Computed values

With r²SCAN-L, we obtain for BaTlO6I in P312 an average electron effective mass of 0.49 m_e.